Simulation summary

With HSE06 + spin-orbit coupling, we obtain for the junction between Hg0.125Zn0.875S0.375Te0.625 and Zn0.9375Mg0.0625Se grown on GaAs(001) an electron barrier from the first layer into the second of 0.00732 eV, a hole barrier from the first layer into the second of 0.935 eV, a computed first layer's gap of 1.43 eV and a computed second layer's gap of 2.37 eV.

With HSE06 + spin-orbit coupling, we obtain for the junction between In0.75Al0.1875Ga0.0625As and In0.6875Al0.1875Ga0.125As0.75Sb0.25 grown on In0.875Al0.125As(001) an electron barrier from the first layer into the second of 0.0667 eV, a hole barrier from the first layer into the second of -0.229 eV, a computed first layer's gap of 0.651 eV and a computed second layer's gap of 0.488 eV.

With a dielectric-dependent hybrid + spin-orbit coupling, we obtain for the junction between β-Ga2O3 and β-Al0.75In0.25GaO3 grown on β-Al0.75In0.25GaO3(−201) an electron barrier from the first layer into the second of 0.546 eV, a computed first layer's gap of 5.04 eV and a computed second layer's gap of 5.52 eV.

Calculations on the junction between In0.1875Ga0.8125As and Al0.9375Ga0.0625P grown on GaAs(001) with HSE06 + spin-orbit coupling yield an electron barrier from the first layer into the second of -0.111 eV, a hole barrier from the first layer into the second of 0.947 eV, a computed first layer's gap of 1.03 eV and a computed second layer's gap of 1.87 eV.

With HSE06 + spin-orbit coupling, we obtain for the junction between In0.3125Ga0.6875As0.75Sb0.25 and AlAs0.125Sb0.875 grown on InP(001) an electron barrier from the first layer into the second of 0.742 eV, a hole barrier from the first layer into the second of -0.0606 eV, a computed first layer's gap of 0.495 eV and a computed second layer's gap of 1.18 eV.

Calculations on K0.5Ag0.5NbO3/Ca0.5Pb0.5SnO3 on SrTiO3(001) with a dielectric-dependent hybrid + spin-orbit coupling (remark: this method failed a lab check: barrier for electrons) yield an electron barrier from the first layer into the second of 1.34 eV.

With HSE06 + spin-orbit coupling, we obtain for In0.375Ga0.625As/In0.3125Al0.6875As0.875P0.125 on In0.375Ga0.625As(001) an electron barrier from the first layer into the second of 0.755 eV, a hole barrier from the first layer into the second of 0.377 eV, a computed first layer's gap of 0.743 eV and a computed second layer's gap of 1.87 eV.

With HSE06 + spin-orbit coupling, we obtain for the junction between CdS0.25Te0.75 and CdSe0.375Te0.625 grown on CdSe0.375Te0.625(001) an electron barrier from the first layer into the second of -0.0435 eV, a hole barrier from the first layer into the second of 0.0388 eV, a computed first layer's gap of 1.15 eV and a computed second layer's gap of 1.15 eV.

Calculations on the junction between In0.875Ga0.125As and Al0.5Ga0.5As0.75Sb0.25 grown on In0.375Al0.625As(001) with HSE06 + spin-orbit coupling yield an electron barrier from the first layer into the second of 0.994 eV, a hole barrier from the first layer into the second of 0.119 eV, a computed first layer's gap of 0.376 eV and a computed second layer's gap of 1.49 eV.

With HSE06 + spin-orbit coupling, we obtain for the junction between In0.25Ga0.75As and In0.6875Ga0.3125As0.25P0.75 grown on In0.25Ga0.75As(001) an electron barrier from the first layer into the second of 0.148 eV, a hole barrier from the first layer into the second of 0.288 eV, a computed first layer's gap of 0.883 eV and a computed second layer's gap of 1.32 eV.

With HSE06 + spin-orbit coupling, we obtain for the junction between Al0.0625Ga0.9375As and In0.0625Ga0.9375As0.625Sb0.375 grown on GaAs(001) an electron barrier from the first layer into the second of 0.0176 eV, a hole barrier from the first layer into the second of -0.619 eV, a computed first layer's gap of 1.37 eV and a computed second layer's gap of 0.772 eV.

Calculations on In0.375Ga0.625As0.875Sb0.125/Al0.75Ga0.25As0.1875Sb0.8125 on InP(001) with HSE06 + spin-orbit coupling yield an electron barrier from the first layer into the second of 0.874 eV, a hole barrier from the first layer into the second of -0.192 eV, a computed first layer's gap of 0.502 eV and a computed second layer's gap of 1.18 eV.

With HSE06 + spin-orbit coupling, we obtain for the junction between InAs and GaAs0.0625Sb0.9375 grown on InP(001) an electron barrier from the first layer into the second of 1.01 eV, a hole barrier from the first layer into the second of -0.642 eV, a computed first layer's gap of 0.319 eV and a computed second layer's gap of 0.688 eV.

With HSE06 + spin-orbit coupling, we obtain for the junction between Ge and Si0.6875Ge0.3125 grown on Si0.75Ge0.25(001) an electron barrier from the first layer into the second of -0.294 eV, a hole barrier from the first layer into the second of 0.720 eV, a computed first layer's gap of 0.583 eV and a computed second layer's gap of 1.01 eV.

With HSE06 + spin-orbit coupling, we obtain for the junction between InAs and In0.625Al0.375As grown on In0.75Al0.25As(001) an electron barrier from the first layer into the second of 0.497 eV, a hole barrier from the first layer into the second of 0.231 eV, a computed first layer's gap of 0.316 eV and a computed second layer's gap of 1.04 eV.

Calculations on the junction between In0.375Ga0.625N and In0.0625Al0.8125Ga0.125N grown on Mg0.125Zn0.875O(0001) with HSE06 + spin-orbit coupling yield an electron barrier from the first layer into the second of 1.67 eV, a computed first layer's gap of 1.88 eV and a computed second layer's gap of 4.20 eV.

Calculations on the junction between GaSb and In0.0625Al0.9375As grown on In0.55Ga0.45As(001) with HSE06 + spin-orbit coupling yield an electron barrier from the first layer into the second of -0.244 eV, a hole barrier from the first layer into the second of 1.25 eV, a computed first layer's gap of 0.650 eV and a computed second layer's gap of 1.65 eV.

Calculations on In0.125Ga0.875As0.125Sb0.875/InAs on GaSb(001) with HSE06 + spin-orbit coupling yield an electron barrier from the first layer into the second of -0.684 eV, a hole barrier from the first layer into the second of 0.543 eV, a computed first layer's gap of 0.404 eV and a computed second layer's gap of 0.263 eV.

With HSE06 + spin-orbit coupling, we obtain for In0.1875Ga0.8125As0.25Sb0.75/In0.6875Al0.3125As0.1875Sb0.8125 on GaSb(001) an electron barrier from the first layer into the second of 0.292 eV, a hole barrier from the first layer into the second of -0.0177 eV, a computed first layer's gap of 0.313 eV and a computed second layer's gap of 0.587 eV.

With a dielectric-dependent hybrid + spin-orbit coupling, we obtain for La0.5Bi0.5ScO3/NaTa0.5Sb0.5O3 on GdScO3(001) (remark: this method failed a lab check: barrier for electrons) an electron barrier from the first layer into the second of -0.177 eV.

With HSE06 + spin-orbit coupling, we obtain for the junction between Si0.84375Ge0.15625 and Si0.875Sn0.125 grown on Si(110) an electron barrier from the first layer into the second of -0.266 eV, a hole barrier from the first layer into the second of -0.358 eV, a computed first layer's gap of 0.993 eV and a computed second layer's gap of 0.370 eV.

With HSE06 + spin-orbit coupling, we obtain for Si0.15625Ge0.84375/Si0.53125Ge0.46875 on Si0.25Ge0.75(001) an electron barrier from the first layer into the second of -0.361 eV, a hole barrier from the first layer into the second of 0.269 eV, a computed first layer's gap of 0.899 eV and a computed second layer's gap of 0.807 eV.

Calculations on the junction between Ge and Hg0.5Zn0.5S grown on Ge(110) with HSE06 + spin-orbit coupling (remark: this method failed a lab check: barrier for electrons) yield an electron barrier from the first layer into the second of -0.628 eV.

Calculations on AlAs0.625P0.375/Ge on Ge(110) with HSE06 + spin-orbit coupling (remark: this method failed a lab check: barrier for electrons) yield an electron barrier from the first layer into the second of 0.114 eV.